Crystal & Symmetry & System & Theory & Calculated energy gap [eV] \\
\hline
Sc₅OsPd₄ & P4/mmm, No. 123 & - & HSE06 & 0.00 \\
In2Sn2O5 & P-3m1 & - & r2SCAN+rVV10 & 0.19 \\
V₂MoO₆ & P3̄1m, No. 162 & - & r2SCAN+SOC & 0.00 \\
Ti₄InN₂S & P6̄m2, No. 187 & +2.4% biaxial strain in the (11-20) plane & GGA-PBEsol & 0.00 \\
Nb₂W₃TiC₆ & P4mm, No. 99 & - & GGA-PBEsol & 0.00 \\
GeC₂N₄ & Pn3̄m, No. 224 & - & HSE06 & 5.69 \\
Ag₂IrBr₆ & Fm3̄m, No. 225 & on the lattice of K2IrBr6 & HSE12s & 0.00 \\
Rb₂GeBr₂I₂ & I4/mmm, No. 139 & -1% biaxial strain in the (001) plane & vdW-DF2 & 1.37 \\
Ge₄Si₇C & P3m1, No. 156 & -1.5% biaxial strain in the (0001) plane & HISS & 0.31 \\
MgGa2Te4 & Ama2 & - & HSE12 & 1.22 \\
Cr₂NiAu & P4/mmm, No. 123 & +2.4% uniaxial strain along [110] & rev-vdW-DF2 & 0.00 \\
Mo2Ir3Zn & P4/mmm & - & WC & 0.00 \\
Rb4MoS4 & P-43m & +2.4% shear strain between [110] and [001] & WC & 0.28 \\
LuHfNi₂Ga₄ & Amm2, No. 38 & - & r²SCAN & 0.00 \\
BaNa6Sb & R-3m & - & LDA & 0.00 \\
SnAsO4F & C2/m & - & SCAN & 2.97 \\